According to r²SCAN, Mo2O6V (001) (space group P4_2/mnm) (film 4.2 angstroms in thickness) has a net magnetization of 0.33 μB/atom.

According to HISS, cerium antimonide (110) (space group Fm-3m) (film 11.1 angstroms in thickness) has a net magnetization of 0.51 μB/atom.

According to HSE06, Pt3Ti2Zn (100) (space group C2/m) (film 4.1 angstroms in thickness) has a net magnetization of 0.03 μB/atom.

At the PBEsol level, GdO12Sc4Y3 (space group Pm) shows a net magnetization of 0.35 μB/atom.

According to PBEsol+U, SmCoSb2 (space group P4/nmm) has a net magnetization of 1.65 μB/atom.

At the r²SCAN+rVV10 level, As2CrLa (11-20) (space group R-3m) (film 4.0 angstroms in thickness) shows a net magnetization of 0.75 μB/atom.

According to r²SCAN+rVV10, ScFeC2 (space group P4/nmm) has a net magnetization of 0.45 μB/atom.

According to r²SCAN, Fe3Sn (10-10) (space group P6_3/mmc) (film 13.9 angstroms in thickness) has a net magnetization of 1.91 μB/atom.

According to EV93, the (11-20) surface of TlCrOsO6 (space group P312) (10.2 Å film) has a net magnetization of 0.22 μB/atom.

According to r²SCAN+rVV10, F6InMnV (space group P312) has a net magnetization of 0.78 μB/atom.

At the r²SCAN level, CaIr2O6 (10-11) (space group P-31m) (film 13.2 angstroms in thickness) (remark: doubtful) shows a net magnetization of 0.22 μB/atom.

According to PBEsol, FeAg4Pd2Cu2 (space group Cm) has a net magnetization of 0.40 μB/atom.

At the HSE12 level, a (100) film of SrMnSi (about 10 Å thick (on the ordered crystal's own axes)) shows a net magnetization of 1.10 μB/atom.

According to PBEsol, CuMn2Pt (space group F222) (remark: not the ground state) has a net magnetization of 1.88 μB/atom.

At the r²SCAN level, FeO6Sb2 (100) (space group P4_2/mnm) (film 4.7 angstroms in thickness) shows a net magnetization of 0.46 μB/atom.

According to WC, MnPd8 (110) (space group I4/mmm) (film 11.6 angstroms in thickness) has a net magnetization of 0.54 μB/atom.

At the optB88-vdW level, the (100) surface of TaFe2Pt (space group I-4m2) (3.7 Å film) shows a net magnetization of 0.96 μB/atom.

At the r²SCAN level, NiO4V (space group C2/c) shows a net magnetization of 0.17 μB/atom.

According to PBEsol, a film with its surfaces parallel to the (001) planes of MoNi5Pt6 (~11 Å slab cut parallel to {110} of the tetragonal parent structure, with Co occupying the outermost Ni sites) has a net magnetization of 0.43 μB/atom.

According to PBEsol, Co2Fe3Ni3 (space group P4mm) has a net magnetization of 1.54 μB/atom.

At the LDA level, Ge2Pd2U (space group I4/mmm) (remark: not the ground state) shows a net magnetization of 0.42 μB/atom.

At the r²SCAN level, Al5NiRh6 (010) (space group Cmmm) (film 12.6 angstroms in thickness) shows a net magnetization of 0.16 μB/atom.

At the PBEsol level, the (001) surface of Co3PtNi2 (space group I41/amd) (15.8 Å film) shows a net magnetization of 1.17 μB/atom.

At the HSE12s level, Cu2PuSi2 (space group I4/mmm) (remark: not the ground state) shows a net magnetization of 1.00 μB/atom.

According to HSE06, the (110) surface of rutile VO2 (space group P42/mnm) (9.6 Å film) has a net magnetization of 0.33 μB/atom.

According to r²SCAN, Co4FeIr (110) (space group Pmmm) (film 4.1 angstroms in thickness) (remark: not the ground state) has a net magnetization of 1.83 μB/atom.

At the TASK level, CoNiAuCuN (space group Pmmm) shows a net magnetization of 0.38 μB/atom.

At the PBEsol level, BMnSi (010) (space group P2_1/m) (film 7.1 angstroms in thickness) shows a net magnetization of 0.16 μB/atom.

At the r²SCAN level, CoIr2Ru3 (10-10) (space group P-3m1) (film 9.2 angstroms in thickness) shows a net magnetization of 0.47 μB/atom.

According to PBEsol+U, the (110) surface of Fe2Nb2O7 (space group C2/m) (10.0 Å film) has a net magnetization of 0.73 μB/atom.

At the r²SCAN level, a (001) film of MoIr2 (about 11 Å thick ({0001} on the underlying hexagonal axes), with Co for the outermost Ir) shows a net magnetization of 0.41 μB/atom.

According to HISS, Fe4Si2Zr (space group P4_2/mnm) has a net magnetization of 1.59 μB/atom.